Computed values

Crystal & System & Theory & Remark & Result \\
\hline
atomic hydrogen adsorbed on rhodium (111) with NH preadsorbed at 6.0 per nm² & 1.01 nm² cell & rev-vdW-DF2 & - & shortest bond from adsorbate H to surface Rh 1.84 Å \\
Ir(111) substrate with a pseudomorphic Nb coating & - & rev-vdW-DF2 & the same calculation in r2SCAN+rVV10 missed its lab check on wetting & energy per atom to add monolayer 1 from the unstrained bulk metal (negative if it wets) -0.17 eV; energy per atom to add monolayer 2 from the unstrained bulk metal 0.18 eV; energy per atom to add monolayer 3 from the unstrained bulk metal 0.36 eV; change in surface energy from the first monolayer, against the bulk metal -0.42 J/m²; energy per atom to bury the first monolayer under the substrate's top layer -0.85 eV \\
tetragonal (P42/nmc) Hf0.5Zr0.5O2 with Ce on 12.5% of the cation sites & clamped to the polar phase's (111) plane at +2% biaxial strain, in its own lowest orientation, one quasi-random Hf14Zr14Ce4O64 cell & r2SCAN meta-GGA & not checked against measurements; the tetragonal cell is distorted, and is tetragonal only on average & shortest edge of the pseudocubic cell 5.150 Å; middle edge of the pseudocubic cell 5.170 Å; longest edge of the pseudocubic cell 5.278 Å \\
hydrogenated amorphous silicon, with 10% H (modelled as H12Si108) & one NO molecule & rev-vdW-DF2 on r2SCAN+rVV10 geometries & not checked against measurements; a learned potential made the glass; the search can miss sites where the gas takes an electron or reacts; for the intact gas, which may also react with the glass; in some cells the gas is partly an ion, which semilocal DFT favours & solution energy at the lowest site (from the free gas, negative if bound, median over 5 cells) -0.29 eV \\
the reaction CH3C* + O* → CH2C* + OH* on Pt(111) & - & rev-vdW-DF2 & - & C-H distance in the transition state (breaking bond) 1.51 Å; H-O distance in the transition state (forming bond) 1.17 Å; magnitude of the transition state's imaginary frequency (rigid slab) 1261 cm-1; net Bader charge on the adsorbate in the transition state -0.64 e; zero-point correction to the forward barrier -0.17 eV \\
one extra H2O molecule (intact or dissociated into two OH groups) in amorphous In-Ga-Zn-O (In:Ga:Zn = 3:1:1) & at a site beside a void where it rests at charge 0 as two hydroxyls, with O bonded to In at 2.20 Å, In at 2.21 Å, In at 2.42 Å, and O bonded to Ga at 1.88 Å, In at 2.16 Å, Fermi level at the conduction band minimum, against water vapour & HISS & a learned potential made the glass; not checked against measurements, and a related check on crystals missed; without dispersion; one site in one model & formation energy (charge 0) -1.39 eV \\
amorphous Si$_3$N$_4$ with surface concentrations [F] = 4.3 nm⁻² and [NH] = 4.3 nm⁻² & etch step (*N)SiF3 + HCl(g) → *NH + SiClF3(g) (HCl breaking the last Si-N back bond; once the site has reacted with 2 HF), at the Si that starts bonded to F at 1.57, F at 1.57, F at 1.58 and N at 1.68 Å, whose 1.68 Å bond breaks, 1.16 nm² cell & RPBE//r2SCAN+rVV10 & r2SCAN+rVV10 missed its lab check on barriers; its edge-sharing tetrahedra may be unusually reactive; one patch of a glass that a learned potential made; one site of one small amorphous model; the reference surface relaxed to a lower form; the surface is metastable, as it has a lower form & activation barrier (from the adsorbed state) 1.22 eV; transition-state energy (relative to the separated reactants) 1.25 eV; reverse barrier (from the adsorbed products) 1.33 eV \\
Si(100)-2×1 with the dangling bond of every dimer atom saturated by one I & etch step (*Si)2(*SiI)SiI + HI(g) → (*Si)(*SiI)SiI2 + *SiH (HI breaking the Si-Si back bond), 1.18 nm² cell & transition-state theory on rev-vdW-DF2//r2SCAN+rVV10 & r2SCAN+rVV10 missed its lab check on barriers; a lower path may exist; includes the strain of a crowded layer & log10 of the rate of crossing the barrier in s⁻¹ (from the gas at 1 Torr, per free site, 25 °C) -37.9; log10 of the rate of crossing the barrier in s⁻¹ (from the gas at 1 Torr, per free site, 250 °C) -20.6; log10 of the rate of crossing the barrier in s⁻¹ (from the gas at 1 Torr, per free site, 600 °C) -11.3; log10 of the rate constant of crossing the barrier in s⁻¹ (from the adsorbed state, 25 °C) -32.0; log10 of the rate constant of crossing the barrier in s⁻¹ (from the adsorbed state, 250 °C) -13.2 \\